## wurtzite GaN, point defect Li_Ga, charge -2, C3v symmetry, local vibrational mode: the 4th highest of 7, in a phonon gap
r²SCAN results
proportion of the vibrational mode's kinetic energy localised on the lithium of the defect: 0.43
fraction of the mode's kinetic energy on an N atom 2.02 Å from the defect's Li (largest fraction among 3 such atoms): 0.17
fractional contribution to the mode's kinetic energy from the 2nd largest contributor of 3 nitrogen atoms 2.02 Å from the defect's lithium: 0.10
fractional contribution to the mode's kinetic energy from the 3rd largest contributor of 3 nitrogen atoms 2.02 Å from the defect's lithium: 0.09
modal KE fraction (N neighbour, 2.03 Å from defect Li): 0.07
tilt of the defect Li atom's oscillation direction away from the c-axis: 11 °